Computed values

* PbVO3 (I41md): r2SCAN+rVV10 formation energy -2.1 eV atom⁻¹
* Tb₂Ir₂Zn intermetallic (#71): r²SCAN formation energy -0.9 eV atom⁻¹
* Mg₂Ag intermetallic (#189): GGA-PBE formation energy -0.2 eV atom⁻¹
* Rb₂CrCl₆ (rubidium chromium chloride) (#225): r2SCAN+U+rVV10 formation energy -1.7 eV atom⁻¹
* Ba₂PdO₂Cl₂ (#139): GGA-PBE formation energy -2.0 eV atom⁻¹
* RuPS (#14): r2SCAN+rVV10 formation energy -0.8 eV atom⁻¹
* Sr₂ZnN₂ (strontium zinc nitride) (#139): r²SCAN formation energy -0.7 eV atom⁻¹
* Y6PdI10 (P-1): r2SCAN+rVV10 formation energy -1.4 eV atom⁻¹